DFT (r2SCAN) run on Gd₂PtAl₄Si₂ (I4/mmm) finished: maximum on-site magnetic moment = 7.15 Bohr magnetons, spontaneous magnetization = 0.00 T, absolute DOS spin polarization at EF = 0.0 %, FM stabilisation energy against the most favourable competing order = -21 meV per magnetic atom